Computed values

With scalar-relativistic r²SCAN, we obtain for an isolated pair of neutral Li and Be atoms (lowest electronic state found) a highest occupied orbital energy (0.05 Å apart) of -9.19 eV, a highest occupied orbital energy (0.07 Å apart) of -9.32 eV, a highest occupied orbital energy (0.1 Å apart) of -9.42 eV, a highest occupied orbital energy (0.125 Å apart) of -8.30 eV, a highest occupied orbital energy (0.15 Å apart) of -7.92 eV and a highest occupied orbital energy (0.2 Å apart) of -7.32 eV.